Relaxed structures from a DFT study of Cu on Si's site at the threading edge (a-type) dislocation in SiC (P63mc)

They can include metastable forms and reference structures, such as a clean host or a free molecule. Learned potentials proposed many of the starting structures, and made any amorphous part.

The defect in the dipole's cell (C240CuSi239, charge -1), relaxed in r2SCAN:
480
Lattice="13.9724 -16.1839 0.0157 16.7774 16.1839 -0.0009 0 0 10.0766" pbc="T T T"
Si 14.806 -13.962 0.017
Si 13.475 -11.265 0.017
Si 10.407 -11.242 0.026
Si 8.991 -8.574 0.021
Si 12.029 -8.59 0.015
Si 7.483 -5.976 0.014
Si 10.501 -5.937 0.011
Si 3.006 -3.273 0.011
Si 8.902 -3.328 0.012
Si 24.572 -3.051 0.013
Si 26.496 -0.408 0.027
Si 29.59 -0.442 0.019
Si 23.338 -0.294 0.04
Si 4.046 2.111 0.012
Si 7.654 2.102 0.02
Si 25.443 2.307 0.041
Si 28.475 2.253 0.023
Si 19.836 2.537 0.023
Si 24.174 5.047 0.034
Si 21.186 5.187 0.036
Si 19.652 7.716 0.011
Si 22.725 7.678 0.02
Si 21.2 10.241 0.01
Si 18.173 10.339 0.005
Si 16.81 13.043 0.005
Si 13.745 13.076 0.002
Si 4.802 -0.773 0.08
Si 7.109 -0.799 0.113
Si 22.527 2.51 0.098
C 18.706 -0.11 1.753
C 16.826 2.415 1.818
C 14.835 -13.966 1.907
C 10.414 -11.257 1.91
C 13.487 -11.277 1.907
C 16.625 -11.31 1.91
C 8.991 -8.598 1.899
C 12.031 -8.608 1.901
C 15.112 -8.589 1.902
C 18.232 -8.56 1.904
C 21.332 -8.532 1.905
C 7.481 -6.01 1.886
C 10.499 -5.963 1.893
C 13.526 -5.906 1.895
C 16.613 -5.847 1.892
C 19.757 -5.717 1.905
C 22.897 -5.747 1.903
C 5.955 -3.474 1.855
C 8.903 -3.361 1.888
C 3.02 -3.266 1.893
C 11.848 -3.223 1.893
C 14.88 -3.167 1.886
C 18.009 -3.064 1.882
C 24.612 -3.076 1.91
C 21.376 -2.935 1.893
C 7.285 -0.754 1.941
C 4.669 -0.684 1.929
C 1.831 -0.493 1.88
C 10.024 -0.541 1.881
C 12.954 -0.454 1.875
C 15.935 -0.391 1.856
C 26.523 -0.417 1.914
C 29.585 -0.445 1.906
C 23.421 -0.323 1.92
C 4.104 2.099 1.898
C 7.51 2.063 1.901
C 10.78 2.219 1.884
C 28.495 2.247 1.91
C 13.881 2.3 1.864
C 25.457 2.294 1.921
C 19.768 2.523 1.898
C 5.819 4.82 1.891
C 8.979 4.893 1.895
C 12.105 4.979 1.88
C 15.157 5.042 1.866
C 24.178 5.019 1.907
C 18.16 5.099 1.859
C 21.18 5.131 1.895
C 22.72 7.645 1.896
C 10.47 7.679 1.887
C 13.564 7.702 1.881
C 16.616 7.713 1.88
C 19.652 7.689 1.888
C 21.199 10.214 1.883
C 18.177 10.329 1.887
C 12.056 10.39 1.887
C 15.14 10.376 1.886
C 16.816 13.031 1.891
C 13.763 13.062 1.893
C 22.503 2.446 2.004
Si 13.194 -14.861 2.537
Si 11.906 -12.164 2.54
Si 15.011 -12.183 2.53
Si 10.491 -9.496 2.539
Si 13.559 -9.495 2.532
Si 16.668 -9.489 2.526
Si 19.789 -9.502 2.522
Si 8.997 -6.862 2.533
Si 5.944 -6.824 2.534
Si 12.026 -6.838 2.529
Si 15.091 -6.785 2.523
Si 18.212 -6.704 2.522
Si 21.324 -6.667 2.525
Si 4.446 -4.253 2.522
Si 7.452 -4.295 2.522
Si 10.419 -4.21 2.524
Si 13.409 -4.117 2.52
Si 16.504 -4.036 2.514
Si 26.135 -4.004 2.535
Si 22.961 -3.919 2.533
Si 19.71 -3.832 2.531
Si 5.97 -1.775 2.514
Si 8.721 -1.614 2.522
Si 3.185 -1.506 2.538
Si 11.564 -1.434 2.514
Si 14.538 -1.372 2.502
Si 17.581 -1.285 2.497
Si 24.894 -1.296 2.545
Si 27.995 -1.346 2.54
Si 5.719 0.969 2.47
Si 9.294 1.184 2.5
Si 2.364 1.255 2.509
Si 12.447 1.323 2.5
Si 15.479 1.394 2.494
Si 26.895 1.353 2.55
Si 18.353 1.578 2.468
Si 4.209 3.916 2.501
Si 7.424 3.9 2.496
Si 10.599 4.023 2.502
Si 13.689 4.09 2.5
Si 25.628 4.066 2.549
Si 16.7 4.162 2.492
Si 19.678 4.256 2.526
Si 8.93 6.73 2.51
Si 12.038 6.781 2.509
Si 15.104 6.808 2.509
Si 18.134 6.824 2.522
Si 21.175 6.835 2.544
Si 24.224 6.756 2.544
Si 19.664 9.408 2.529
Si 10.479 9.502 2.513
Si 13.588 9.485 2.515
Si 16.642 9.464 2.52
Si 15.256 12.146 2.521
Si 18.266 12.076 2.526
Si 17.058 14.805 2.522
Si 21.808 -1.196 2.598
Si 23.877 1.442 2.576
Si 22.637 4.214 2.569
Si 21.039 1.725 3.04
C 20.73 -0.156 3.786
C 5.955 -1.861 4.332
C 18.387 1.575 4.315
C 13.235 -14.863 4.437
C 11.931 -12.17 4.435
C 15.03 -12.185 4.43
C 10.502 -9.503 4.43
C 13.57 -9.5 4.428
C 16.676 -9.49 4.429
C 19.792 -9.513 4.431
C 9.003 -6.868 4.417
C 5.945 -6.825 4.414
C 12.027 -6.849 4.421
C 15.09 -6.789 4.424
C 18.217 -6.705 4.429
C 21.327 -6.67 4.432
C 4.441 -4.278 4.394
C 7.455 -4.323 4.398
C 10.417 -4.235 4.407
C 13.389 -4.13 4.414
C 16.49 -4.034 4.418
C 26.157 -4.005 4.436
C 22.967 -3.9 4.446
C 19.728 -3.803 4.435
C 8.754 -1.693 4.402
C 3.23 -1.524 4.413
C 11.532 -1.46 4.409
C 14.517 -1.388 4.397
C 28.049 -1.352 4.435
C 17.61 -1.267 4.372
C 24.956 -1.29 4.438
C 21.861 -1.092 4.443
C 5.652 1.057 4.415
C 9.269 1.182 4.417
C 2.398 1.262 4.421
C 12.405 1.312 4.405
C 15.461 1.385 4.393
C 26.918 1.352 4.444
C 4.212 3.928 4.412
C 7.414 3.874 4.411
C 10.584 4.012 4.406
C 13.671 4.076 4.399
C 25.649 4.061 4.443
C 16.689 4.153 4.387
C 19.686 4.334 4.36
C 22.676 4.266 4.437
C 8.923 6.717 4.413
C 12.031 6.773 4.409
C 15.097 6.802 4.403
C 18.125 6.828 4.407
C 24.24 6.768 4.43
C 21.18 6.852 4.421
C 19.66 9.405 4.406
C 10.479 9.499 4.418
C 13.593 9.48 4.412
C 16.646 9.463 4.408
C 15.28 12.14 4.414
C 18.283 12.07 4.406
C 17.109 14.793 4.418
C 23.847 1.448 4.46
Si 19.002 -0.072 4.825
Si 16.632 -11.312 5.042
Si 15.115 -8.591 5.045
Si 18.236 -8.564 5.042
Si 21.334 -8.54 5.042
Si 10.497 -5.976 5.049
Si 13.519 -5.911 5.043
Si 16.609 -5.839 5.04
Si 19.761 -5.715 5.039
Si 22.903 -5.742 5.049
Si 3.045 -3.281 5.04
Si 11.824 -3.235 5.039
Si 14.853 -3.164 5.03
Si 17.99 -3.025 5.028
Si 4.789 -0.699 5.005
Si 12.918 -0.467 5.033
Si 15.944 -0.387 5.005
Si 7.506 2.021 5.036
Si 4.103 2.114 5.023
Si 10.768 2.211 5.028
Si 13.88 2.282 5.021
Si 16.914 2.393 5.011
Cu 20.07 2.46 5.019
Si 5.82 4.81 5.028
Si 8.975 4.87 5.021
Si 12.103 4.963 5.023
Si 15.163 5.021 5.022
Si 18.17 5.068 5.038
Si 10.472 7.669 5.028
Si 13.569 7.691 5.03
Si 16.617 7.703 5.035
Si 19.646 7.679 5.046
Si 21.195 10.199 5.048
Si 18.185 10.321 5.04
Si 12.069 10.387 5.036
Si 15.153 10.369 5.037
Si 16.848 13.023 5.041
Si 13.797 13.06 5.04
Si 14.863 -13.969 5.054
Si 10.429 -11.264 5.065
Si 13.502 -11.282 5.053
Si 8.999 -8.598 5.06
Si 12.036 -8.615 5.053
Si 7.479 -6.027 5.052
Si 5.951 -3.52 5.051
Si 8.896 -3.417 5.051
Si 24.645 -3.064 5.058
Si 21.411 -2.889 5.065
Si 7.268 -1.021 5.101
Si 9.967 -0.557 5.06
Si 1.909 -0.502 5.062
Si 29.647 -0.452 5.062
Si 26.585 -0.419 5.064
Si 23.504 -0.302 5.073
Si 28.519 2.241 5.063
Si 25.45 2.299 5.082
Si 22.446 2.554 5.088
Si 24.198 5.035 5.079
Si 21.166 5.117 5.063
Si 22.719 7.64 5.059
C 19.008 -0.313 6.772
C 14.857 -13.965 6.948
C 13.498 -11.27 6.943
C 16.624 -11.305 6.938
C 9.006 -8.576 6.94
C 12.037 -8.596 6.94
C 15.114 -8.584 6.939
C 18.234 -8.57 6.941
C 21.335 -8.541 6.941
C 7.485 -5.996 6.926
C 10.495 -5.944 6.931
C 13.52 -5.895 6.933
C 16.613 -5.844 6.936
C 19.754 -5.732 6.938
C 22.883 -5.729 6.949
C 5.953 -3.497 6.913
C 3.039 -3.278 6.91
C 8.87 -3.346 6.918
C 11.816 -3.215 6.924
C 14.862 -3.161 6.922
C 18.004 -3.063 6.924
C 5.131 -0.782 6.879
C 6.772 -0.806 6.891
C 2.033 -0.507 6.943
C 9.81 -0.544 6.937
C 12.88 -0.462 6.92
C 15.929 -0.412 6.891
C 29.676 -0.449 6.95
C 23.567 -0.331 6.949
C 4.104 2.117 6.927
C 7.589 2.093 6.933
C 10.805 2.232 6.924
C 13.892 2.294 6.909
C 16.899 2.365 6.894
C 22.638 2.559 6.946
C 5.83 4.802 6.929
C 8.998 4.905 6.917
C 12.117 4.987 6.915
C 15.174 5.032 6.908
C 18.17 5.107 6.918
C 21.187 5.17 6.933
C 10.473 7.687 6.924
C 13.571 7.706 6.921
C 16.617 7.723 6.918
C 19.648 7.709 6.922
C 22.726 7.673 6.933
C 21.196 10.224 6.921
C 18.182 10.338 6.92
C 12.056 10.4 6.929
C 15.147 10.385 6.925
C 16.846 13.034 6.924
C 13.779 13.068 6.929
C 10.434 -11.248 6.951
C 24.603 -3.061 6.954
C 21.322 -2.87 6.958
C 26.6 -0.418 6.953
C 28.53 2.248 6.951
C 25.506 2.304 6.966
C 19.79 2.571 6.974
C 24.209 5.057 6.958
Si 16.337 -2.187 7.539
Si 19.516 -2.041 7.512
Si 14.318 0.516 7.538
Si 17.352 0.59 7.477
Si 20.136 0.895 7.52
Si 12.297 3.193 7.544
Si 15.35 3.25 7.529
Si 18.3 3.363 7.545
Si 7.391 5.779 7.548
Si 10.529 5.864 7.546
Si 13.627 5.915 7.544
Si 16.656 5.964 7.549
Si 16.516 -13.108 7.572
Si 13.346 -13.049 7.577
Si 11.983 -10.368 7.577
Si 15.077 -10.387 7.569
Si 18.227 -10.426 7.565
Si 8.96 -10.311 7.59
Si 7.487 -7.711 7.577
Si 10.519 -7.7 7.575
Si 13.564 -7.687 7.567
Si 16.66 -7.664 7.562
Si 19.777 -7.602 7.561
Si 22.88 -7.582 7.565
Si 5.955 -5.182 7.571
Si 8.962 -5.093 7.573
Si 11.968 -4.999 7.563
Si 15.023 -4.957 7.556
Si 18.134 -4.873 7.55
Si 24.492 -4.86 7.568
Si 21.314 -4.763 7.564
Si 4.578 -2.492 7.55
Si 7.341 -2.544 7.573
Si 10.248 -2.326 7.563
Si 13.261 -2.25 7.552
Si 26.256 -2.19 7.576
Si 23.079 -2.072 7.58
Si 3.754 0.342 7.569
Si 8.092 0.34 7.584
Si 0.556 0.446 7.566
Si 11.244 0.455 7.559
Si 25.158 0.537 7.596
Si 28.204 0.478 7.582
Si 22.343 0.862 7.581
Si 5.84 2.931 7.567
Si 9.134 3.095 7.55
Si 27.059 3.171 7.588
Si 24.118 3.326 7.613
Si 21.194 3.471 7.61
Si 19.662 5.986 7.569
Si 22.71 5.957 7.586
Si 21.187 8.509 7.57
Si 12.026 8.598 7.551
Si 15.104 8.61 7.554
Si 18.145 8.59 7.56
Si 19.727 11.159 7.562
Si 13.636 11.287 7.556
Si 16.704 11.263 7.559
Si 18.421 13.903 7.56
Si 15.379 13.961 7.56
C 5.96 -5.149 9.442
C 4.52 -2.477 9.433
C 7.397 -2.5 9.44
C 13.307 -2.237 9.45
C 16.381 -2.184 9.444
C 19.567 -2.064 9.449
C 3.563 0.37 9.438
C 8.283 0.378 9.441
C 11.344 0.478 9.441
C 14.391 0.532 9.429
C 17.444 0.604 9.373
C 20.419 0.862 9.442
C 12.326 3.212 9.441
C 15.369 3.277 9.411
C 18.315 3.381 9.434
C 13.632 5.931 9.439
C 16.662 5.978 9.433
C 19.667 6.01 9.446
C 12.022 8.608 9.449
C 15.1 8.62 9.447
C 18.141 8.602 9.448
C 14.43 -15.725 9.466
C 16.486 -13.1 9.476
C 13.308 -13.04 9.473
C 11.968 -10.362 9.47
C 15.066 -10.382 9.471
C 18.226 -10.429 9.472
C 8.945 -10.312 9.471
C 7.49 -7.695 9.457
C 10.519 -7.694 9.463
C 13.564 -7.679 9.464
C 16.662 -7.663 9.464
C 19.774 -7.596 9.469
C 22.878 -7.578 9.469
C 8.978 -5.075 9.456
C 11.981 -4.985 9.459
C 15.039 -4.95 9.456
C 18.145 -4.874 9.455
C 24.477 -4.856 9.47
C 21.311 -4.771 9.471
C 10.296 -2.302 9.452
C 26.207 -2.187 9.476
C 23.023 -2.087 9.482
C 25.029 0.545 9.489
C 28.121 0.487 9.474
C 22.037 0.846 9.468
C 5.842 2.89 9.465
C 9.162 3.113 9.458
C 27.019 3.18 9.476
C 24.069 3.311 9.5
C 21.212 3.523 9.475
C 7.39 5.781 9.456
C 10.535 5.877 9.45
C 22.719 5.976 9.46
C 21.194 8.524 9.451
C 19.714 11.167 9.451
C 13.618 11.295 9.453
C 16.688 11.274 9.452
C 18.372 13.915 9.451
C 15.331 13.968 9.455
Si 16.025 -0.38 10.046
Si 16.938 2.379 10.027
Si 16.607 -11.301 10.089
Si 15.108 -8.578 10.084
Si 18.231 -8.567 10.081
Si 21.333 -8.535 10.082
Si 13.531 -5.883 10.081
Si 16.621 -5.833 10.073
Si 19.749 -5.733 10.079
Si 22.882 -5.731 10.08
Si 5.952 -3.434 10.07
Si 11.853 -3.196 10.081
Si 14.898 -3.142 10.071
Si 18.034 -3.047 10.06
Si 21.309 -2.901 10.062
Si 1.901 -0.497 10.073
Si 9.948 -0.52 10.079
Si 12.966 -0.441 10.067
Si 19.133 -0.262 10.065
Si 10.859 2.245 10.069
Si 13.948 2.31 10.053
Si 5.83 4.8 10.068
Si 9.014 4.918 10.071
Si 12.138 4.998 10.064
Si 15.194 5.041 10.057
Si 18.19 5.105 10.071
Si 10.479 7.693 10.067
Si 13.576 7.712 10.068
Si 16.624 7.721 10.074
Si 12.047 10.407 10.071
Si 15.137 10.389 10.075

The defect in the dipole's cell (C240CuSi239, charge -1, net moment 2 μB), relaxed in r2SCAN:
480
Lattice="13.9724 -16.1839 0.0157 16.7774 16.1839 -0.0009 0 0 10.0766" pbc="T T T"
Si 3.013 -3.266 0.006
Si 8.908 -3.337 0.008
Si 11.857 -3.204 0.007
Si 9.952 -0.531 0.008
Si 16.023 -0.383 0.007
Si 26.495 -0.406 0.013
Si 23.333 -0.294 0.02
Si 4.047 2.113 0.008
Si 7.646 2.095 0.022
Si 10.846 2.235 0.004
Si 21.178 5.197 0.007
Si 16.816 13.05 0
Si 4.815 -0.769 0.076
Si 7.121 -0.806 0.112
Si 19.165 -0.248 0.071
C 19.709 2.606 1.843
C 14.839 -13.961 1.899
C 10.423 -11.253 1.89
C 13.492 -11.274 1.897
C 16.624 -11.308 1.907
C 8.997 -8.596 1.883
C 12.037 -8.608 1.892
C 15.117 -8.587 1.9
C 18.233 -8.563 1.906
C 21.33 -8.543 1.909
C 7.485 -6.012 1.877
C 10.507 -5.969 1.887
C 13.534 -5.907 1.895
C 16.623 -5.842 1.899
C 22.902 -5.764 1.907
C 19.764 -5.727 1.912
C 5.963 -3.469 1.851
C 8.915 -3.377 1.883
C 3.029 -3.257 1.889
C 11.858 -3.231 1.896
C 14.892 -3.167 1.897
C 18.028 -3.051 1.902
C 24.616 -3.082 1.909
C 21.388 -2.949 1.895
C 7.316 -0.771 1.933
C 4.687 -0.673 1.927
C 10.041 -0.556 1.886
C 1.841 -0.486 1.875
C 12.974 -0.462 1.89
C 15.982 -0.393 1.895
C 26.526 -0.412 1.902
C 29.59 -0.439 1.898
C 23.423 -0.314 1.903
C 18.964 -0.123 1.89
C 4.097 2.106 1.896
C 7.492 2.052 1.903
C 10.766 2.202 1.894
C 13.875 2.294 1.883
C 25.48 2.303 1.884
C 28.508 2.252 1.893
C 16.846 2.404 1.864
C 22.586 2.486 1.857
C 5.814 4.816 1.893
C 8.971 4.879 1.9
C 12.094 4.963 1.889
C 15.151 5.038 1.882
C 24.191 5.028 1.877
C 18.144 5.121 1.871
C 21.177 5.138 1.88
C 22.724 7.648 1.878
C 10.464 7.665 1.89
C 13.552 7.692 1.894
C 16.611 7.723 1.888
C 19.651 7.697 1.877
C 21.203 10.219 1.876
C 18.18 10.338 1.883
C 12.059 10.383 1.891
C 15.139 10.39 1.893
C 16.824 13.042 1.886
C 13.765 13.068 1.887
Si 13.204 -14.858 2.527
Si 11.915 -12.162 2.525
Si 15.014 -12.181 2.523
Si 10.497 -9.494 2.525
Si 13.565 -9.494 2.526
Si 16.67 -9.49 2.526
Si 19.789 -9.508 2.526
Si 9.001 -6.862 2.523
Si 5.946 -6.82 2.523
Si 12.033 -6.841 2.524
Si 15.099 -6.784 2.524
Si 18.219 -6.71 2.527
Si 21.331 -6.682 2.532
Si 7.457 -4.297 2.515
Si 4.452 -4.247 2.516
Si 10.428 -4.22 2.521
Si 13.418 -4.121 2.523
Si 16.518 -4.03 2.524
Si 26.145 -4.013 2.537
Si 22.976 -3.944 2.55
Si 19.729 -3.847 2.54
Si 5.988 -1.767 2.51
Si 8.739 -1.635 2.52
Si 3.197 -1.497 2.534
Si 11.577 -1.445 2.52
Si 14.564 -1.376 2.513
Si 24.906 -1.307 2.545
Si 28.001 -1.346 2.534
Si 17.682 -1.248 2.5
Si 5.691 0.993 2.474
Si 9.274 1.161 2.505
Si 2.364 1.26 2.506
Si 12.436 1.315 2.513
Si 15.471 1.391 2.507
Si 23.919 1.445 2.535
Si 26.917 1.356 2.529
Si 18.391 1.538 2.48
Si 4.204 3.92 2.501
Si 7.415 3.893 2.5
Si 10.588 4.01 2.511
Si 13.677 4.09 2.514
Si 25.642 4.07 2.523
Si 16.69 4.168 2.509
Si 22.653 4.23 2.53
Si 19.661 4.309 2.525
Si 8.928 6.719 2.517
Si 12.029 6.769 2.518
Si 15.095 6.815 2.521
Si 24.23 6.763 2.523
Si 18.123 6.853 2.52
Si 21.177 6.852 2.524
Si 19.663 9.42 2.522
Si 10.488 9.485 2.521
Si 13.594 9.48 2.527
Si 16.638 9.479 2.521
Si 18.27 12.085 2.523
Si 15.261 12.156 2.52
Si 17.065 14.81 2.517
Si 21.097 1.825 2.649
Si 21.889 -1.261 2.66
C 5.965 -1.857 4.327
C 13.256 -14.859 4.426
C 11.939 -12.167 4.421
C 15.033 -12.183 4.423
C 10.506 -9.502 4.416
C 13.574 -9.5 4.421
C 16.675 -9.493 4.428
C 19.787 -9.523 4.434
C 9.005 -6.872 4.406
C 12.032 -6.853 4.416
C 5.946 -6.829 4.402
C 15.095 -6.792 4.425
C 18.219 -6.716 4.434
C 21.329 -6.695 4.439
C 4.448 -4.274 4.388
C 7.459 -4.328 4.391
C 10.424 -4.245 4.405
C 13.396 -4.137 4.418
C 16.499 -4.041 4.429
C 26.169 -4.02 4.437
C 19.737 -3.835 4.444
C 8.763 -1.712 4.4
C 3.241 -1.518 4.409
C 11.533 -1.474 4.414
C 14.508 -1.405 4.41
C 28.063 -1.352 4.426
C 17.606 -1.303 4.396
C 21.973 -1.287 4.406
C 24.982 -1.308 4.43
C 5.645 1.065 4.417
C 9.25 1.162 4.422
C 2.405 1.267 4.416
C 12.38 1.301 4.419
C 26.97 1.35 4.421
C 15.408 1.378 4.412
C 23.971 1.422 4.413
C 18.309 1.575 4.393
C 21.122 1.682 4.387
C 4.207 3.928 4.411
C 7.403 3.862 4.414
C 10.568 3.993 4.414
C 13.657 4.07 4.414
C 25.66 4.061 4.417
C 16.671 4.161 4.407
C 22.671 4.22 4.405
C 19.65 4.287 4.402
C 8.915 6.7 4.418
C 12.017 6.747 4.406
C 15.091 6.801 4.412
C 18.122 6.844 4.398
C 21.177 6.842 4.4
C 24.238 6.761 4.407
C 19.666 9.41 4.399
C 10.494 9.465 4.424
C 13.604 9.47 4.426
C 16.651 9.475 4.404
C 18.292 12.077 4.402
C 15.291 12.155 4.403
C 17.122 14.801 4.411
C 22.988 -3.982 4.458
Si 14.871 -13.968 5.047
Si 10.437 -11.263 5.045
Si 13.507 -11.282 5.044
Si 16.631 -11.313 5.04
Si 8.999 -8.603 5.044
Si 12.04 -8.617 5.044
Si 15.118 -8.594 5.043
Si 18.235 -8.574 5.045
Si 21.331 -8.557 5.049
Si 7.48 -6.031 5.042
Si 10.501 -5.984 5.044
Si 13.523 -5.918 5.043
Si 16.615 -5.851 5.045
Si 19.769 -5.738 5.045
Si 5.957 -3.517 5.046
Si 8.902 -3.43 5.049
Si 3.051 -3.275 5.037
Si 11.828 -3.247 5.042
Si 14.859 -3.18 5.042
Si 18.011 -3.069 5.048
Si 4.798 -0.694 5.003
Si 12.899 -0.472 5.047
Si 15.871 -0.378 5.046
Si 26.6 -0.424 5.048
Si 23.492 -0.346 5.028
Si 7.484 2.01 5.04
Si 4.099 2.116 5.023
Si 10.74 2.199 5.04
Si 28.545 2.241 5.048
Si 13.832 2.287 5.042
Si 25.514 2.287 5.049
Si 16.792 2.415 5.05
Si 22.593 2.463 5.032
Si 19.726 2.555 5.037
Si 5.814 4.803 5.03
Si 8.963 4.858 5.028
Si 12.082 4.953 5.039
Si 15.136 5.036 5.042
Si 24.198 5.025 5.044
Si 18.138 5.117 5.045
Si 21.172 5.119 5.033
Si 10.472 7.646 5.039
Si 22.717 7.637 5.041
Si 16.603 7.724 5.042
Si 19.645 7.689 5.042
Si 21.198 10.204 5.041
Si 18.187 10.329 5.041
Si 12.082 10.369 5.045
Si 16.856 13.032 5.041
Si 13.807 13.057 5.039
Si 22.922 -5.788 5.056
Si 24.652 -3.088 5.052
Si 21.448 -2.941 5.064
Si 7.282 -1.029 5.098
Si 9.965 -0.571 5.063
Si 1.917 -0.497 5.057
Si 29.657 -0.45 5.054
Si 18.676 -0.055 5.105
Si 13.555 7.677 5.062
Si 15.164 10.379 5.057
C 14.862 -13.961 6.941
C 13.5 -11.269 6.934
C 16.624 -11.306 6.936
C 10.435 -11.247 6.931
C 9.006 -8.579 6.924
C 12.04 -8.598 6.931
C 15.115 -8.586 6.937
C 18.23 -8.576 6.944
C 21.323 -8.553 6.947
C 7.488 -5.999 6.917
C 10.499 -5.95 6.925
C 13.525 -5.899 6.933
C 16.618 -5.847 6.942
C 19.756 -5.744 6.946
C 5.96 -3.496 6.907
C 8.876 -3.357 6.914
C 3.051 -3.269 6.906
C 11.821 -3.224 6.926
C 14.867 -3.166 6.933
C 18.011 -3.069 6.943
C 5.14 -0.78 6.875
C 6.779 -0.808 6.887
C 9.807 -0.561 6.94
C 2.048 -0.493 6.94
C 12.871 -0.472 6.932
C 15.909 -0.41 6.925
C 26.599 -0.412 6.939
C 29.68 -0.44 6.941
C 18.945 -0.305 6.889
C 23.552 -0.338 6.914
C 4.104 2.119 6.926
C 7.578 2.085 6.937
C 10.782 2.207 6.935
C 13.869 2.286 6.932
C 25.513 2.303 6.934
C 28.537 2.252 6.937
C 16.857 2.371 6.929
C 22.625 2.549 6.896
C 19.734 2.585 6.9
C 5.824 4.796 6.932
C 8.984 4.891 6.923
C 12.087 4.942 6.929
C 15.151 5.029 6.926
C 18.15 5.121 6.92
C 24.204 5.058 6.922
C 21.176 5.178 6.902
C 13.454 7.604 6.902
C 10.444 7.673 6.932
C 16.69 7.698 6.889
C 19.655 7.721 6.916
C 22.727 7.673 6.916
C 21.204 10.23 6.914
C 12.064 10.387 6.935
C 18.195 10.356 6.917
C 15.197 10.517 6.903
C 13.778 13.082 6.926
C 16.875 13.07 6.923
C 22.885 -5.748 6.957
C 24.602 -3.069 6.95
C 21.32 -2.885 6.965
Si 4.587 -2.488 7.547
Si 22.329 0.845 7.536
Si 20.116 0.906 7.545
Si 21.19 3.484 7.548
Cu 15.024 8.643 7.514
Si 16.517 -13.108 7.569
Si 13.351 -13.048 7.567
Si 11.986 -10.37 7.565
Si 15.079 -10.389 7.564
Si 18.225 -10.431 7.566
Si 8.96 -10.314 7.565
Si 7.489 -7.713 7.563
Si 10.522 -7.705 7.564
Si 13.567 -7.691 7.564
Si 16.662 -7.67 7.565
Si 19.775 -7.614 7.566
Si 5.96 -5.18 7.564
Si 8.965 -5.1 7.567
Si 11.971 -5.007 7.562
Si 15.028 -4.966 7.563
Si 18.141 -4.887 7.564
Si 24.503 -4.876 7.569
Si 21.322 -4.782 7.571
Si 7.349 -2.548 7.569
Si 10.25 -2.337 7.564
Si 13.261 -2.259 7.561
Si 16.337 -2.199 7.561
Si 26.256 -2.19 7.568
Si 19.528 -2.074 7.555
Si 23.081 -2.085 7.569
Si 3.76 0.346 7.565
Si 8.092 0.334 7.586
Si 0.562 0.45 7.559
Si 11.229 0.443 7.569
Si 14.287 0.516 7.568
Si 25.153 0.535 7.567
Si 28.206 0.481 7.57
Si 17.278 0.617 7.577
Si 5.834 2.927 7.568
Si 9.118 3.086 7.558
Si 12.262 3.177 7.56
Si 27.066 3.172 7.567
Si 15.307 3.267 7.564
Si 24.123 3.325 7.56
Si 18.245 3.397 7.56
Si 7.384 5.771 7.553
Si 10.516 5.852 7.552
Si 13.585 5.91 7.551
Si 16.618 5.994 7.559
Si 19.648 6.005 7.557
Si 22.71 5.96 7.561
Si 21.19 8.517 7.56
Si 8.9 8.586 7.556
Si 12.029 8.571 7.551
Si 18.13 8.611 7.557
Si 19.732 11.168 7.556
Si 13.658 11.28 7.557
Si 16.714 11.291 7.553
Si 18.435 13.919 7.555
Si 15.387 13.965 7.552
C 8.949 -10.308 9.447
C 7.492 -7.697 9.443
C 5.966 -5.149 9.435
C 8.983 -5.082 9.449
C 4.53 -2.473 9.43
C 7.407 -2.506 9.433
C 3.573 0.373 9.435
C 8.293 0.373 9.441
C 11.346 0.466 9.449
C 17.443 0.614 9.443
C 20.403 0.898 9.429
C 22.036 0.857 9.429
C 15.355 3.276 9.445
C 24.091 3.327 9.434
C 18.287 3.397 9.424
C 21.196 3.533 9.416
C 16.646 5.985 9.443
C 19.658 6.018 9.438
C 22.715 5.977 9.439
C 21.196 8.528 9.441
C 18.14 8.611 9.445
C 19.72 11.174 9.447
C 18.382 13.924 9.447
C 15.335 13.974 9.449
C 14.436 -15.721 9.46
C 16.488 -13.098 9.472
C 13.314 -13.037 9.462
C 11.973 -10.361 9.457
C 15.068 -10.38 9.466
C 18.225 -10.43 9.473
C 10.523 -7.697 9.452
C 13.568 -7.68 9.461
C 16.665 -7.662 9.467
C 19.773 -7.602 9.474
C 22.872 -7.588 9.475
C 11.987 -4.991 9.457
C 15.045 -4.951 9.461
C 18.152 -4.872 9.467
C 24.478 -4.861 9.472
C 21.316 -4.78 9.477
C 10.303 -2.312 9.453
C 13.313 -2.243 9.458
C 16.389 -2.182 9.462
C 26.206 -2.183 9.469
C 19.58 -2.053 9.48
C 23.025 -2.087 9.475
C 14.39 0.529 9.455
C 25.024 0.55 9.465
C 28.123 0.491 9.463
C 5.839 2.887 9.466
C 9.153 3.104 9.466
C 12.312 3.199 9.456
C 27.029 3.185 9.454
C 7.385 5.774 9.46
C 10.525 5.866 9.458
C 13.615 5.92 9.451
C 12.011 8.6 9.454
C 13.617 11.302 9.454
C 16.695 11.289 9.451
C 15.09 8.63 9.551
Si 14.811 -13.961 10.086
Si 13.479 -11.265 10.084
Si 16.609 -11.301 10.086
Si 10.413 -11.24 10.083
Si 8.995 -8.573 10.082
Si 12.034 -8.591 10.082
Si 15.112 -8.579 10.083
Si 18.233 -8.57 10.084
Si 21.333 -8.542 10.087
Si 7.485 -5.978 10.082
Si 10.506 -5.942 10.082
Si 13.535 -5.887 10.081
Si 16.628 -5.835 10.08
Si 19.758 -5.742 10.087
Si 22.889 -5.743 10.084
Si 5.958 -3.433 10.065
Si 14.903 -3.147 10.08
Si 24.577 -3.057 10.087
Si 18.046 -3.046 10.08
Si 21.325 -2.914 10.073
Si 1.908 -0.493 10.069
Si 12.964 -0.449 10.082
Si 29.594 -0.44 10.088
Si 13.929 2.309 10.075
Si 25.455 2.312 10.081
Si 28.484 2.255 10.084
Si 16.923 2.388 10.065
Si 22.559 2.533 10.064
Si 19.808 2.576 10.059
Si 5.828 4.796 10.07
Si 9.008 4.911 10.077
Si 12.126 4.991 10.074
Si 15.175 5.054 10.071
Si 18.172 5.13 10.071
Si 24.181 5.054 10.077
Si 10.477 7.686 10.071
Si 13.568 7.711 10.066
Si 16.612 7.74 10.07
Si 19.646 7.731 10.077
Si 22.725 7.684 10.08
Si 21.201 10.248 10.079
Si 18.17 10.35 10.076
Si 12.054 10.399 10.071
Si 15.141 10.399 10.069
Si 13.747 13.077 10.073
